DFT results

a-InGaZnO (In:Ga:Zn = 1:4:1), O atom (bonded to 1 In and 2 Ga at 1.87 to 2.06 Å), no defects, quench #4 | LAK on r2SCAN geometries (remark: such values missed their lab check; a learned potential made the glass) | ¹⁷O QCC (C_Q): 3.73 MHz
Ti60Al15O25 (amorphous), from a melt-quench simulation | r2SCAN on PBEsol geometries (remark: a learned potential made the glass) | estimated proportion of the projected density of states (PDOS) at EF due to Ti: 96 % | estimated proportion of the projected density of states (PDOS) at EF due to Al: 1 % | estimated proportion of the projected density of states (PDOS) at EF due to O: 2 %
surface-hydroxylated anatase TiO2(001) (4.7 OH_t/nm²), surface O atom (bonded to Ti, and to Si of the adsorbate; accepting an H bond from O; 0.1 Å above the adsorbate-free surface's top heavy atom) beside the adsorbed product of the step O-H* + SiH(NMe2)3 → O-SiH(NMe2)2* + HNMe2, surface concentration Γ = 0.78 nm⁻² | PBEsol ΔSCF on r2SCAN+rVV10 geometries (remark: its lab check passed, but had no case like this; the real surface's full reconstruction is left out; the product may have lower forms) | binding energy Eb of the oxygen 1s level with respect to the vacuum level of the surface without adsorbates (calibrated to one measured line): 536.68 eV | binding energy offset of the oxygen 1s photoemission peak from the substrate's own peak: 0.99 eV
ReF6 + SiHCl3 → Re(SiCl3)F5 + HF (silylation, gas phase) | PW6B95-D3(BJ)//ωB97X-D3(BJ) (remark: not checked against measurements; strong spin-orbit coupling is left out) | heat of reaction ΔH at 298 K: 58.4 kJ/mol
Fe (space group Im-3m), cleavage through a sheet of As on Fe sites in the (100) plane, 3.22 As per nm² or 1 per 4 primitive cells of the plane, neutral cell, cut between atomic planes 1.39 Å apart | GGA-PBEsol (remark: not checked against measurements) | change in rigid work of separation per As atom relative to the pure crystal: -1.73 eV | maximum traction under rigid separation: 35.2 GPa | relative change in peak traction with respect to the pure crystal: -14.3 %
the reaction CH3CH* → CH3C* + H* on Al-terminated Ni2Al3(10-11) | r2SCAN+rVV10//rev-vdW-DF2 (remark: the same calculation in rev-vdW-DF2 missed its lab check) | energy barrier for the surface reaction from the adsorbed initial state: 1.32 eV
ZrN (space group Fm-3m, no. 225), magnesium diffusing interstitially | r²SCAN | net Bader charge of the Mg atom in the transition state: 1.57 e | Mg magnetic moment at the saddle point: 0 μB | saddle-point relaxation volume: 20.3 Å³ | nearest magnesium-nitrogen distance at the transition state: 1.87 Å | nearest magnesium-zirconium distance at the transition state: 2.25 Å
Pb2ZrTiO6 (space group R3m), interstitial Pd | r2SCAN with HSE06 band edges (remark: a lower state may be missing; less sure for a partly filled d or f shell; a charge may not be stable; the host's gap is unsure) | transition level ε(2+/+) measured from the VBM: 2.16 eV | transition level ε(2+/+) measured down from the CBM: 1.72 eV | transition level ε(+/0) measured from the VBM: 2.34 eV | transition level ε(+/0) measured down from the CBM: 1.54 eV
TiSi2 (space group Cmcm), C trapped at a vacancy of Si, the lowest of the inequivalent Si sites, C next to 2 Si and 2 Ti, including the vacancy's formation, C taken from CH4 with release of H2, removed Si referred to the pure element | r2SCAN+rVV10 on rescaled r2SCAN geometries (remark: not checked against measurements) | dissolution energy neglecting zero-point vibrations: 3.24 eV | dissolution energy with r2SCAN zero-point correction: 2.65 eV
a-InGaZnO (In:Ga:Zn = 1:1:2), O atom (bonded to 2 In and 2 Zn; 3.69 Å from the defect) at an O vacancy holding two H (charge +2; as one H on metal and a hydroxyl; the missing O was bonded to 1 In, 1 Ga and 2 Zn; nearest metals Zn at 2.0 Å, Zn at 2.0 Å, In at 2.2 Å, Ga at 2.4 Å and Zn at 3.4 Å) | LAK on r2SCAN geometries (remark: such values missed their lab check; a learned potential made the glass) | ¹⁷O QCC (C_Q): -3.86 MHz
vacancy on the Ge site near the interface of SiO2 and relaxed Si0.25Ge0.75 (001), in the Si0.25Ge0.75, 6.1 Å away from interface 2, site bonded to 3 germanium and 1 silicon atoms | HSE (remark: one site in one model; one charge is only metastable; this method missed its lab check) | thermodynamic charge-state transition energy (-3/-4) from the valence band top of Si0.25Ge0.75: 1.10 eV | E_CBM(Si0.25Ge0.75) − ε(-3/-4): -0.27 eV | -3/-4 CTL referenced to the VBM of amorphous SiO2: 5.47 eV | conduction band minimum of amorphous SiO2 minus the (-3/-4) charge transition level: 2.00 eV
amorphous oxide of In and Zn in the atomic ratio 1:3, Zn atom (bonded to 4 O at 2.00 to 2.08 Å), no defects, quench #5 | r2SCAN with semicore states (remark: such values missed their lab check; a learned potential made the glass) | ⁶⁷Zn quadrupolar coupling constant C_Q: 13.3 MHz
F2 adsorbed on amorphous HfO2 (F: 6.7 nm⁻²), coverage 0.84 × 10¹⁴ cm⁻², molecular state | ωB97M-V//r2SCAN+rVV10 (remark: not checked against measurements; partly dissociated, with a bond stretched by over 18%; one small patch, and a learned potential made the glass; the surface is metastable, as it has a lower form; at best metastable, as a reacted form is lower in r2SCAN+rVV10) | adsorbate binding energy Eb (more negative = stronger binding): 0.49 eV
low-density amorphous InGaZnO4 (4.75 g/cm³), In atom (bonded to 5 O; 3.71 Å from the defect) at two interstitial H from a split H2 (charge 0; as one H on metal and a hydroxyl; the metals nearest to either H are Zn at 1.6 Å, Ga at 2.5 Å, Zn at 2.5 Å, Ga at 3.2 Å and In at 3.7 Å) | LAK on r2SCAN geometries (remark: such values missed their lab check, which had only other elements; a learned potential made the glass) | C_Q(¹¹⁵In): 205 MHz
amorphous In-Ga-Zn oxide (In:Ga:Zn = 1:3:2), O atom (neighbours Ga at 1.84 Å (which has 3 O), Ga at 1.89 Å (4 O), Zn at 2.01 Å (4 O); 1.87 Å from the defect) at an O vacancy with one H 3.8 Å away (charge -1; as H on metal; the missing O was bonded to 3 Ga; the metals nearest to the vacant site are Ga at 1.4 Å, In at 2.1 Å, Zn at 2.4 Å, Ga at 3.3 Å and Ga at 3.4 Å) | HSE06 ΔSCF on r2SCAN geometries (remark: not checked against measurements; a learned potential made the glass; metals trap two of the electrons, and in HSE06 such forms are almost never as stable as charge +1; without the cell's charged background, about 0.2 eV higher per unit of positive charge) | ΔEB(O 1s) with respect to the pristine-film O average: -0.51 eV
Sn segregant at the coincidence interface between Rh(111) and β-Si3N4(0001), Γ = 1/1.56 atoms/nm², 25:3 interface supercell, twisted by 30°, Si3N4 lattice strained 2% and 2% | GGA-PBEsol (remark: the same calculation in r2SCAN missed its lab check; an idealized interface, with no sites tried inside the Si3N4; the fracture surfaces are metastable; includes a transfer of charge that parted faces wouldn't have) | ΔW_sep per solute atom (Rice-Wang), solute on the Si3N4 fracture surface, negative for embrittlement: 0.87 eV